At the BEEF-vdW level, MgZrZn (space group P4/nmm, tetragonal) shows a density of states within about 0.2 eV of the Fermi level of 0.591 states/eV per atom.
At the r2SCAN level, ScMo2B6 (space group P6/mmm, hexagonal) shows a density of states within about 0.2 eV of the Fermi level of 0.423 states/eV per atom.
According to AM05, B19 NbPt ([010], [001] shear strain component = +1.8%) has a density of states within about 0.2 eV of the Fermi level of 0.862 states/eV per atom and a mean Fermi velocity of 3.988 10⁵ m/s.
According to SOGGA, SnAgGe (space group F-43m, cubic) (in the SnPtGe lattice) has a density of states within about 0.2 eV of the Fermi level of 0.515 states/eV per atom.
According to PBEsol, PdGaSn (space group F-43m, cubic) has a density of states within about 0.2 eV of the Fermi level of 0.348 states/eV per atom, a mean Fermi velocity of 10.39 10⁵ m/s, a shear modulus (Hill average) of 23.78 GPa, a Young's modulus (Hill average) of 66.00 GPa, an elastic constant C11 of 124.7 GPa and an elastic constant C12 of 84.37 GPa.
According to PBEsol, BaTi2N3 (space group Immm) (on the lattice of CaTi2N3) has a density of states within about 0.2 eV of the Fermi level of 0.272 states/eV per atom, a Drude plasma energy (mean over directions) of 3.303 eV and a resistivity times mean free path, ρλ (mean over directions) of 19.90 10⁻¹⁶ Ω m².
At the r2SCAN level, Pd5Tl (space group Cmmm, orthorhombic) shows a density of states within about 0.2 eV of the Fermi level of 0.894 states/eV per atom.
At the SG4 level, Mg2ScCu3 (space group P4/mmm, tetragonal) shows a density of states within about 0.2 eV of the Fermi level of 0.459 states/eV per atom.
According to BEEF-vdW, La2Rh2Ag (space group P2/m, monoclinic) ((001) plane strained biaxially by +2.4%, remaining dimensions unchanged) has a density of states within about 0.2 eV of the Fermi level of 0.582 states/eV per atom.
At the LDA (VWN) level, HfZn2 (space group P-3m1, trigonal) shows a density of states within about 0.2 eV of the Fermi level of 0.378 states/eV per atom.
According to SCAN, PtCu2Ga (space group P4/mmm, tetragonal) has a density of states within about 0.2 eV of the Fermi level of 0.378 states/eV per atom and a mean Fermi velocity of 7.045 10⁵ m/s.
According to rSCAN, Ta4Nb5 (space group P-3m1, trigonal) (in the Ta4W5 lattice) has a density of states within about 0.2 eV of the Fermi level of 1.204 states/eV per atom.
At the SCAN level, VRuGe (space group P-6m2, hexagonal) (in the NbRuGe lattice) shows a density of states within about 0.2 eV of the Fermi level of 0.714 states/eV per atom and a mean Fermi velocity of 4.017 10⁵ m/s.
At the TM level, Sr2Cu (space group Fm-3m) (remark: doubtful: the average over energy may be far from the value at the Fermi level itself, and can even change the other way) shows a density of states within about 0.2 eV of the Fermi level of 1.061 states/eV per atom.
According to PBEsol, MgLaAg2Al (space group I-4m2, tetragonal) (in the MgLaCu2Al lattice) has a density of states within about 0.2 eV of the Fermi level of 0.797 states/eV per atom.
According to HSE06, AgAl (space group Pnma, orthorhombic) has a density of states within about 0.2 eV of the Fermi level of 0.165 states/eV per atom.
At the r2SCAN level, IrGa (space group P63/mmc, hexagonal) shows a density of states within about 0.2 eV of the Fermi level of 0.208 states/eV per atom and a mean Fermi velocity of 5.690 10⁵ m/s.
At the HSE06 level, AgInSn (space group Amm2) shows a density of states within about 0.2 eV of the Fermi level of 0.407 states/eV per atom and a mean Fermi velocity of 9.919 10⁵ m/s.
According to AM05+SOC, Ni3PdC (space group Pm-3m, cubic) has a density of states within about 0.2 eV of the Fermi level of 1.218 states/eV per atom.
According to HSE06, Zr2WMo (space group P4mm, tetragonal) has a density of states within about 0.2 eV of the Fermi level of 0.827 states/eV per atom.
According to rSCAN, Ba2TaSnO6 (space group P4/mmm, tetragonal) (external pressure of 12 GPa) has a density of states within about 0.2 eV of the Fermi level of 0.288 states/eV per atom.
At the HSE06 level, Ti2Tl (space group I4/mmm, tetragonal) shows a density of states within about 0.2 eV of the Fermi level of 0.600 states/eV per atom and a mean Fermi velocity of 3.725 10⁵ m/s.
At the PBEsol level, Rh3Pd (space group I4/mmm, tetragonal) shows a density of states within about 0.2 eV of the Fermi level of 1.488 states/eV per atom, a mean Fermi velocity of 3.489 10⁵ m/s, a Drude plasma energy (mean over directions) of 7.073 eV, a Drude plasma energy (in the basal plane) of 7.491 eV, a Drude plasma energy (along c) of 6.151 eV and a resistivity times mean free path, ρλ (mean over directions) of 4.543 10⁻¹⁶ Ω m².
At the MGGAC level, 1T-vanadium diselenide (uniaxial [0001] strain of +1%) shows a density of states within about 0.2 eV of the Fermi level of 0.514 states/eV per atom, a mean Fermi velocity of 1.971 10⁵ m/s, a spin polarisation near the Fermi level of 84.84 % and a largest spin moment on one atom of 1.381 μB.